Calculated properties

## Co4YPr(3 1 1) surface (space group F-43m, cubic)
DFT (r2SCAN) results
surface energy γ: 1.26 J/m^2

## InIrSc2(1 1 0) surface (space group Fm-3m, cubic)
DFT (r2SCAN) results
surface energy γ: 1.10 J/m^2

## CaNbO3 (space group Pnma), (001) surface
DFT (PBEsol) results
surface energy γ: 1.34 J/m^2

## Na3Cd2In9 (space group Immm), (103) surface
r2SCAN+rVV10 results
remark: perhaps lowered by a distortion
surface energy γ: 0.68 J/m^2

## Al5Ag3Ba(1 1 2) surface (space group Cmcm, orthorhombic)
DFT (PBEsol) results
surface energy γ: 1.02 J/m^2

## SnAsN3(1 1 -1) surface (space group P2_1, monoclinic)
DFT (r2SCAN) results
remark: may be polar
surface energy γ: 1.31 J/m^2

## In2Zn3Te6(0 3 1) surface (space group C2, monoclinic)
r2SCAN+rVV10 results
surface energy γ: 0.51 J/m^2

## InAsSe(1 0 0) surface (space group Pbam, orthorhombic)
r2SCAN+rVV10 results
surface energy γ: 0.18 J/m^2

## TlBa2FeO5 (space group C2/c), (31-1) surface
r2SCAN+U results
surface energy γ: 0.90 J/m^2

## Ga2V5C3(01-15) surface (space group R-3m, rhombohedral)
DFT (r2SCAN) results
surface energy γ: 2.22 J/m^2

## Ru2NaK3O8(0 0 1) surface (space group C2/c, monoclinic)
DFT (r2SCAN) results
surface energy γ: 0.36 J/m^2

## orthorhombic perovskite GaPrO3(1 0 0) surface
DFT (r2SCAN) results
surface energy γ: 1.40 J/m^2

## double perovskite WCaSr2O6(0 0 1) surface (space group P2_1/c, monoclinic)
r2SCAN+rVV10 results
surface energy γ: 1.29 J/m^2

## TiO (space group P-62m), (11-20) surface
DFT (r2SCAN) results
surface energy γ: 1.86 J/m^2

## In5NaS8(10-11) surface (space group R-3m, rhombohedral)
r2SCAN+rVV10 results
remark: perhaps lowered by a distortion
surface energy γ: 0.30 J/m^2

## MgAl2O4 spinel (space group Fd-3m), (100) surface
r2SCAN+rVV10 results
surface energy γ: 1.59 J/m^2
experiment: MgAl2O4 (spinel, Fd-3m): mean surface energy 1.8 J/m² (surface enthalpy, average over faces, derived indirectly, oxide melt solution calorimetry)

## AlMgSi(1 0 1) surface (space group Pnma, orthorhombic)
DFT (r2SCAN) results
surface energy γ: 0.77 J/m^2

## Ga2CuSc3(10-10) surface (space group P-3m1, trigonal)
DFT (r2SCAN) results
surface energy γ: 1.44 J/m^2

## NaPb4S5 (space group I4/m), (100) surface
r2SCAN+rVV10 results
surface energy γ: 0.44 J/m^2

## Mg2GeS4(1 0 0) surface (space group Pnma, orthorhombic)
r2SCAN+rVV10 results
surface energy γ: 0.60 J/m^2

## Mg4CdSe5 (space group I-4), (210) surface
r2SCAN+rVV10 results
surface energy γ: 0.60 J/m^2

## HfTaAlC (space group P63mc), (10-11) surface
DFT (r2SCAN) results
surface energy γ: 2.33 J/m^2

## Au5Pt4(1 0 5) surface (space group I4/mmm, tetragonal)
r2SCAN+rVV10 results
surface energy γ: 1.69 J/m^2

## PtRb2As2(1 1 0) surface (space group Cmcm, orthorhombic)
r2SCAN+rVV10 results
surface energy γ: 0.33 J/m^2